gas-phase dissociative electron attachment e⁻ + Hdmap → dmap⁻ + H, parent molecule: 1-dimethylamino-2-propanol, dmap: 1-dimethylamino-2-propoxyl radical by B2GP-PLYP-D3(BJ)//ωB97X-D3(BJ) (remark: not checked against measurements) -> thermodynamic threshold (T = 0 K) 2.57 eV
isolated neutral Tc–Os diatomic system, lowest electronic state found, head-on collision, vs. center-of-mass energy by scalar-relativistic PBE0 (remark: not checked against measurements) -> minimum internuclear distance at a collision energy of 300 eV 0.948 Å, minimum internuclear distance at a collision energy of 1000 eV 0.721 Å, minimum internuclear distance at a collision energy of 3000 eV 0.530 Å
gaseous bis(diethylamino)silane (SiH2(NEt2)2), C atom (bonded to 2 H, N and C; one of 4 alike), single molecule in vacuum by r2SCAN on r2SCAN+rVV10 geometries -> initial-state Bader charge of C (no core hole) 0.52 e, q_Bader(C) with the core hole (hole charge included) -0.71 e
H interstitial in 3:1:2 (In:Ga:Zn) amorphous In-Ga-Zn oxide, charge state -1, H bonded to In (1.78 Å) and Zn (1.82 Å), closest O 2.46 Å away from H by r2SCAN (remark: a learned potential made the glass; this method's wavenumbers just missed their lab check) -> largest harmonic wavenumber of the hydrogen vibrations 1658 1/cm, Bader atomic charge of H -0.42 e
F-covered Si(100) at 16.9 F atoms/nm², starting from the clean p(2×2) buckled-dimer surface, removal of one surface atom as SiF2(g), 1.18 nm² supercell by rev-vdW-DF2//r2SCAN+rVV10 (remark: not checked against measurements; a rebuilt layer, which a real surface needn't reach; an upper bound) -> E_removal (easiest site found, any ligands from the surface) 1.55 eV
wurtzite-type AlN with dysprosium substituted on 16.7% of the cation sites, zero external stress, single Al₄₀Dy₈N₄₈ SQS cell, concerted ferroelectric switching via layered hexagonal geometry by HSE06 on r2SCAN+rVV10 geometries (remark: not checked against measurements) -> polarization reversal barrier 247.2 meV per formula unit
gaseous Si2H6, name: disilane by binary-encounter-Bethe (BEB) theory on Hartree-Fock orbitals with an ωB97M-V threshold (remark: not checked against measurements) -> electron-impact total ionization cross section (TICS) at 100 eV 8.14 Å², electron-impact total ionization cross section (TICS) at 200 eV 5.97 Å², electron-impact total ionization cross section (TICS) at 500 eV 3.29 Å², electron-impact total ionization cross section (TICS) at 1000 eV 1.94 Å²
isolated neutral Si–Ir diatomic system, lowest-energy state found, μ > 0 for Ir(δ+) polarity by scalar-relativistic r2SCAN -> electric dipole moment at an internuclear distance of 1.2 Å -1.52 D, electric dipole moment at an internuclear distance of 1.3 Å -1.33 D, electric dipole moment at an internuclear distance of 1.4 Å -0.99 D, electric dipole moment at an internuclear distance of 1.5 Å -0.61 D, electric dipole moment at an internuclear distance of 1.6 Å -0.25 D, electric dipole moment at an internuclear distance of 1.8 Å -0.06 D
P42/nmc tetragonal HfO₂:(V,N), V on 12.5% of cation sites, N on 6.25% of anion sites, fully relaxed, single Hf₂₈V₄O₆₀N₄ SQS by HSE06 on r2SCAN+rVV10 geometries (remark: not checked against measurements; the tetragonal cell is distorted, and is tetragonal only on average) -> calculated VBM–CBM gap (counting any defect levels) 3.65 eV
gaseous Co(CO)2, name: dicarbonylcobalt by B2GP-PLYP-D3(BJ)//ωB97X-D3(BJ) (remark: this method's mean absolute error is over its lab check's limit; spin-contaminated) -> adiabatic ionization energy 7.75 eV
[HfF(OH)(H₂O)₅]²⁺ in aqueous solution, pentagonal bipyramidal, S = 0 by B3LYP-D4/C-PCM with 12 explicit outer waters -> average bond distance r(Hf–F) 2.035 Å, Hf–O(H) bond length (avg.) 1.993 Å, mean Hf–O(aqua) distance 2.231 Å, hydrogen-bond number NHB (donor: solute, acceptor: outer waters) 9, number of solute–outer water hydrogen bonds with the solute as acceptor 1
rearranged OH-terminated amorphous SiO₂ with 0.7 OH/nm² replaced by F, reaction OH(surface) + HF(g) → F(surface) + H2O(g), 1.45 nm² supercell by r2SCAN+rVV10 (remark: not checked against measurements; one patch of a glass that a learned potential made) -> average reaction energy from zero to this coverage -0.38 eV
reaction Hf(N(CH3)2)(NH)* → Hf(N(CH3)2)* + NH* on Hf/N-terminated HfN(100) by rev-vdW-DF2 (remark: the program warned about an electronic state) -> hafnium-nitrogen distance in the activated complex (bond being broken) 3.11 Å, absolute value of the transition-state imaginary frequency, frozen slab 179 1/cm, net atomic Bader charges summed over the adsorbate in the transition state -0.98 e, E_ZPE(TS) − E_ZPE(IS) -0.02 eV
gas-phase dissociation AsH2(OEt)⁺ → AsH2 + OEt⁺ (rearranged) by ωB97M-V//ωB97X-D3(BJ) (remark: not checked against measurements) -> E_diss at 0 K 0.00 eV
an adlayer of NO on Mo(111), 1.2 nm² cell by RPBE//rev-vdW-DF2 (remark: the surface itself rearranges; at best metastable in rev-vdW-DF2) -> ΔE_ads per adsorbate (mean, 11.6 nm^-2, negative = exothermic) -2.10 eV, ΔE_ads per adsorbate (mean, 15.0 nm^-2, negative = exothermic) -1.87 eV
amorphous InGaZnO4 of low density (4.75 g/cm³), O atom (bonded to 2 In and 2 Zn; 3.22 Å from the defect) at an O vacancy holding one H (charge +1; as H on metal; the missing O was bonded to 2 In and 1 Zn; nearest metals In at 1.7 Å, In at 2.4 Å, Ga at 3.1 Å, Zn at 3.3 Å and In at 3.6 Å) by r2SCAN (remark: not checked against measurements; a learned potential made the glass; without the cell's charged background, about 0.2 eV higher per unit of positive charge; with the core hole its sign may differ) -> O 1s XPS binding energy shift (initial-state approximation) referenced to the mean of all O sites in the defect-free film 0.48 eV, O 1s BE shift (initial state only, same atom, defective minus pristine) -0.02 eV
isolated neutral Lu–W diatomic system, lowest-energy spin-unrestricted solution found by scalar-relativistic r2SCAN (remark: spin-contaminated, so the true ground state's may differ) -> 2M_S at R = 2.2 Å 3
gaseous Hf(MeCp)(NMe2)2⁻, singlet, anion of: bis(dimethylamido)(methylcyclopentadienyl)hafnium by r2SCAN-D4//ωB97X-D3(BJ) (remark: more diffuse functions might bind the anion more) -> electronic energy of the triplet state with respect to the singlet state 0.25 eV
surface reaction CH₃NCH₂_ads → CH₂NCH₂_ads + H_ads on NiSi(111), Ni/Si termination by rev-vdW-DF2 (remark: this method missed its lab check) -> activation energy from the adsorbed reactant 1.07 eV, Ea,app (from the gas-phase reactant) -1.37 eV
gaseous ZrCl2(NEt2), name: dichloro(diethylamido)zirconium by ωB97M-V without VV10//ωB97X-D3(BJ) (remark: not checked against measurements) -> α_iso (static, electronic) 19.9 Å³
Na atom dissolved interstitially in amorphous ZrSiO₄, +1 charge state, Fermi level at the middle of the gap, averaged over supercells using the most stable site in each by PBEsol on r2SCAN geometries (remark: not checked against measurements; a learned potential made the glass) -> solution energy with respect to elemental bulk Na -2.61 eV, solution energy relative to a free Na atom -3.76 eV
amorphous mixed oxide of indium, gallium and zinc in the atomic proportions 4:1:1, In atom (bonded to 5 O at 2.05 to 2.31 Å), pristine structure from quench run 2 by HSE06 on r2SCAN geometries (remark: such values missed their lab check, which had only other elements; a learned potential made the glass) -> ¹¹⁵In nuclear quadrupole coupling constant (C_Q) -187 MHz
a (001) superlattice of rutile TiO2 and SiO2, 3 and 3 cation planes in turn, stress-free, space group Amm2, the ideal rutile cell's axes a ≤ b by r2SCAN+rVV10 (remark: not checked against measurements; undoped rutile TiO2 comes out much too soft) -> mean Ti polar displacement along the a axis 0.108 Å, mean polar displacement Δ_Ti along b 0.108 Å, avg. Ti polar shift ∥ c 0.000 Å
isolated neutral Ar–Pb diatomic system, lowest-energy state found, with respect to the isolated atoms by scalar-relativistic r2SCAN (remark: not checked against measurements) -> interatomic potential energy U(r) at r = 0.7 Å 712.7 eV, interatomic potential energy U(r) at r = 0.8 Å 435.4 eV, interatomic potential energy U(r) at r = 0.9 Å 276.7 eV